Experimentally, ZnCO3 (R-3c) has a = 4.66, c = 14.99 Å (smithsonite) and a density of 4.43 g/cm³ (smithsonite, calcite type, specific gravity). With PBEsol, we obtain for calcite-type zinc(II) carbonate a cell length a of 4.665 Å, a unit-cell parameter c of 14.88 Å, a ρ<sub>calc</sub> of 4.454 g/cc, a mean nearest-neighbour distance of 1.456 Å, a minimum first-shell distance around Zn of 2.105 Å and a longest Zn–X distance (X = first-shell neighbor) of 2.105 Å.
With PBE, we obtain for In6P5As in C222 (-1.6% biaxial strain in the (001) plane) a min. optical phonon freq. at Γ (imag. as negative) of 55.89 cm^-1.
Calculations on tetragonal Na<sub>2</sub>PtH<sub>4</sub> in I4/mmm, #139 (-3% isotropic strain within the (100) plane) with PET-OMAD-S (machine-learned potential) yield an E<sub>strain</sub> of 3.964 meV/atom and a mean in-plane stress (negative in compression) of -1.758 GPa.
Calculations on tetragonal PbBi<sub>2</sub>Te<sub>4</sub> in I-4m2, #119 (external pressure of 1.5 GPa) with PBEsol+SOC yield an average volume per atom of 34 Å^3/atom.
Calculations on InBPAs in P3m1 with PET-MAD-S 1.6 (machine-learned potential) yield a ΔH<sub>f</sub> of 0.0 eV per atom.
Calculations on monoclinic K<sub>2</sub>BiSbTe<sub>4</sub> in C2/m, #12 with PBEsol yield an average volume per atom of 35 Å^3/atom.
Calculations on trigonal TiNb<sub>2</sub>MoN<sub>4</sub> in P3m1, #156 (+0.5% isotropic strain within the (11-20) plane) with optB88-vdW yield an average DOS within approximately ±0.2 eV of the Fermi level of 0.401 states/eV per atom.
With r2SCAN0, we obtain for trigonal PbSi<sub>3</sub>C<sub>4</sub> in P3m1, #156 a calculated E<sub>g</sub> (direct) of 2.731 eV.